DFT results

At the r2SCAN meta-GGA level, Ti4AuAlN2 (P-6m2) shows a mean Bader basin volume (Ti) of 9.8 Å³, a mean Bader basin volume (Au) of 22.9 Å³, a mean Bader basin volume (Al) of 20.9 Å³ and a mean Bader basin volume (N) of 11.3 Å³.
According to r2SCAN+rVV10, tantalum(IV) telluride (P63/mmc) has a nearest neighbours (Ta–Te) of 2.79 Å.
At the r2SCAN+U+rVV10 level, Fe2PdCl8 (C2/m) shows a nearest neighbours (Fe–Cl) of 2.14 Å and a nearest neighbours (Pd–Cl) of 2.33 Å.
At the r2SCAN meta-GGA level, ErLuAg2O4 (P-3m1) shows a mean electron effective mass of 0.57 m_e.
According to r2SCAN meta-GGA, Sc6C2ON2 (C2/m) has a colour CIELAB (L*) of 65, a colour CIELAB (a*) of -2, a colour CIELAB (b*) of 5 and a colour CIELAB (C*) of 5.
According to r2SCAN meta-GGA, ScPd4Sb (C2/m) has a resistivity times mean free path along worst axis of 19.5 ×10⁻¹⁶ Ω m².
At the r2SCAN meta-GGA level, the 99Ru Mössbauer spectrum of Sc2RuZn4 (P4/nmm) shows an isomer shift against Ru metal (Ru) of -0.36 mm/s, a quadrupole coupling (Ru) of 1.47 mm/s, a field gradient Vzz (Ru) of 19.0 ×10²¹ V/m² and a field gradient's asymmetry (Ru) of 0.00.
According to r2SCAN+rVV10, Zr2BrCl3 (P-6m2) has a mean electron effective mass of 0.85 m_e.